DFT results

compound & space group & system & functional & result \\
\hline
CoNiAl2 & P4/mmm & - & DFT-PBE & N(E) within ~0.2 eV of E$_F$ 0.586 states/eV per atom; ⟨v$_F$⟩ 3.522 10⁵ m/s \\
VCoSi & Pnma & (010) surface, 7.1 Å film & DFT-PBE & N(E) within ~0.2 eV of E$_F$ 1.335 states/eV per atom \\
Ti$_2$CrN$_3$ & Immm & - & DFT-PBEsol & N(E) within ~0.2 eV of E$_F$ 0.359 states/eV per atom; spin polarization P close to the Fermi level -20.93 %; arithmetic mean of the Voigt and Reuss shear moduli 179.2 GPa; VRH Young's modulus 445.9 GPa; maximum local spin moment 1.766 Bohr magnetons; ν$_{VRH}$ 0.244 \\
HfWO$_4$(0 1 0) & Pmmm & 17.1 Å thick film & DFT-PBE & N(E) within ~0.2 eV of E$_F$ 0.638 states/eV per atom \\
cubic zirconium(III) nitride & - & - & r²SCAN+rVV10 & N(E) within ~0.2 eV of E$_F$ 0.322 states/eV per atom; ⟨v$_F$⟩ 10.51 10⁵ m/s \\
SrAl$_4$(1 0 0) & I4/mmm & 13.2 Å thick film & DFT (LDA) & N(E) within ~0.2 eV of E$_F$ 0.313 states/eV per atom \\
NbMo & Cmmm & - & WC & N(E) within ~0.2 eV of E$_F$ 0.628 states/eV per atom; ⟨v$_F$⟩ 7.497 10⁵ m/s \\
bcc elemental iron(1 1 0) & Im-3m & 7.9 Å thick film & DFT-PBE & N(E) within ~0.2 eV of E$_F$ 1.223 states/eV per atom; spin polarization P close to the Fermi level 23.47 %; maximum local spin moment 2.426 Bohr magnetons \\